First-principles data

| compound | space group | case | functional | remark | result |
|---|---|---|---|---|---|
| tetragonal Mn-Fe-Pt compound MnFePt₆ | No. 123 | - | SCAN | - | mean density of states in a window of roughly ±0.2 eV centred on E_F 0.620 states/eV per atom; spin polarization ratio near the Fermi energy 12.44 %; largest on-site spin moment 4.052 Bohr magnetons |
| tetragonal hafnium vanadium nitride (HfVN₂) | No. 123 | - | DFT-PBEsol | - | mean density of states in a window of roughly ±0.2 eV centred on E_F 0.722 states/eV per atom; average band velocity magnitude at E_F 4.298 10⁵ m/s; modulus of rigidity (Hill average) 167.9 GPa; VRH-averaged elastic modulus E 418.1 GPa; elastic stiffness c11 504.6 GPa; elastic stiffness c12 228.8 GPa |
| cubic lutetium scandium nitride (Lu₃ScN) | No. 221 | P = 1.5 GPa | SCAN | - | mean density of states in a window of roughly ±0.2 eV centred on E_F 1.169 states/eV per atom |
| tetragonal PdNiGeSi | No. 99 | +1.6% biaxial strain parallel to (100), zero out-of-plane strain | DFT-r2SCAN | - | mean density of states in a window of roughly ±0.2 eV centred on E_F 0.291 states/eV per atom |
| rhombohedral zirconium molybdenum nitride (ZrMoN₂) | No. 166 | - | DFT-r2SCAN | - | mean density of states in a window of roughly ±0.2 eV centred on E_F 0.514 states/eV per atom; average band velocity magnitude at E_F 4.834 10⁵ m/s |
| Ti2Se3S | Cm | - | PBE+D3(BJ) | - | mean density of states in a window of roughly ±0.2 eV centred on E_F 0.259 states/eV per atom |
| tetragonal tantalum vanadium carbide (TaVC₂) | No. 123 | - | DFT-r2SCAN | - | mean density of states in a window of roughly ±0.2 eV centred on E_F 0.490 states/eV per atom; average band velocity magnitude at E_F 5.357 10⁵ m/s; modulus of rigidity (Hill average) 222.2 GPa; VRH-averaged elastic modulus E 542.2 GPa; elastic stiffness c11 612.5 GPa; elastic stiffness c12 211.6 GPa |
| hexagonal niobium molybdenum nitride (NbMoN₂) | No. 187 | P = 10 GPa | WC | - | mean density of states in a window of roughly ±0.2 eV centred on E_F 0.365 states/eV per atom |
| LiC | P-6m2 | - | DFT-PBEsol | - | mean density of states in a window of roughly ±0.2 eV centred on E_F 0.312 states/eV per atom; energy relative to the Immm phase 1515 meV per atom |
| W2Si3 | Fmmm | - | DFT-PBE | - | mean density of states in a window of roughly ±0.2 eV centred on E_F 0.496 states/eV per atom |
| monoclinic ordered NiSi₀.₂₅Ge₀.₇₅ | No. 6 | shear strain of +3.6% between the [001] and [100] directions | DFT-r2SCAN | - | mean density of states in a window of roughly ±0.2 eV centred on E_F 0.267 states/eV per atom |
| monoclinic barium nickel arsenide (BaNi₂As₂) | No. 12 | - | DFT-PBEsol | - | mean density of states in a window of roughly ±0.2 eV centred on E_F 0.752 states/eV per atom |
| tetragonal lutetium zinc indium carbide (Lu₆ZnInC₂) | No. 123 | - | DFT-PBEsol | - | mean density of states in a window of roughly ±0.2 eV centred on E_F 0.693 states/eV per atom |
| CrNbS4 | P-6m2 | -1% biaxial strain in the (0001) plane | revTPSS | doubtful | mean density of states in a window of roughly ±0.2 eV centred on E_F 0.441 states/eV per atom |
| trigonal InGa₂N₂As | No. 156 | P = 6 GPa | DFT-r2SCAN | - | mean density of states in a window of roughly ±0.2 eV centred on E_F 0.146 states/eV per atom |
| hexagonal tantalum tungsten sulfide (TaWS₄) | No. 187 | biaxial ε_∥ = -2%, (0001) plane | DFT-PBE | - | mean density of states in a window of roughly ±0.2 eV centred on E_F 0.384 states/eV per atom |